Simulation summary

We ran r2SCAN on Ba2IrO6Pt in No. 12 and found that its shortest Ir–O distance is 1.91 angstrom, its shortest Pt–O distance is 1.99 angstrom and its shortest Ba–O distance is 2.64 angstrom.

We ran r2SCAN on MnMoVW in No. 216 and found that its bulk elastic modulus is 173 GPa.

We ran r²SCAN+U shifted to the HSE06 gap on Cs2F6MnNa in No. 12 and found that its RI at 589 nm (vibration direction 4° from a) is 1.50, its n (λ = 589 nm, E nearly ⊥ ab) is 1.52 and its refractive index for 589 nm light polarised parallel to the b-axis is 1.54.

We ran r²SCAN+rVV10 on Cs3O2S2V in No. 44 and found that its effective hole mass parallel to b is 1.6 m0, its hole effective mass along c is 3.5 m0 and its a-axis hole effective mass is 4.8 m0.

When YFe2C2 in Fddd is calculated with r2SCAN, the cell volume per atom is 11.1 Å³ per atom.

We ran r2SCAN on S4ScY4 in No. 87 and found that its EFG tensor eigenvalue V_zz for Y is 0.10 ×10²¹ V/m², its Y quadrupolar asymmetry parameter η_Q is 0.41, its EFG tensor eigenvalue V_zz for Sc is 0.89 ×10²¹ V/m², its Sc quadrupolar asymmetry parameter η_Q is 0.00, its unsigned quadrupole coupling constant (QCC) of Sc is 4.74 MHz and its highest NQR transition frequency for Sc is 1.02 MHz.

When As2Zn in No. 98 is calculated with r2SCAN, the ⟨q_Bader⟩(Zn) is 0.62 e and the ⟨q_Bader⟩(As) is -0.31 e.

When I4Na2Pb in No. 65 is calculated with r²SCAN+rVV10, the electron m* (∥ c) is 0.27 m0, the electron m* (∥ b) is 0.81 m0 and the effective mass of electrons along the crystallographic a axis is 0.92 m0.

We ran r²SCAN+rVV10 on Cs3Sb2Y in No. 72 and found that its shortest Y–Sb distance is 3.04 angstrom and its shortest Cs–Sb distance is 3.81 angstrom.

We ran r2SCAN on FeGe in No. 62 and found that its ρλ along the worst axis is 24.0 ×10⁻¹⁶ Ω m² and its transport spin polarization is 82 %.

When AuNSr2 in No. 63 is calculated with r2SCAN, the stiffness matrix element C11 is 89.4 GPa, the stiffness matrix element C12 is 28.1 GPa, the stiffness matrix element C13 is 27.8 GPa, the stiffness matrix element C22 is 94.2 GPa, the stiffness matrix element C23 is 37.3 GPa and the stiffness matrix element C33 is 97.8 GPa.

When Ca2Ge3SnZn4 in No. 115 is calculated with r2SCAN, the 4s-projected electron count per Ge site in the occupied bands is 1.7, the E_F-referenced center of mass of the occupied Ge 4s partial DOS is -8.95 eV, the 4p-projected electron count per Ge site in the occupied bands is 4.0 and the E_F-referenced center of mass of the occupied Ge 4p partial DOS is -3.23 eV.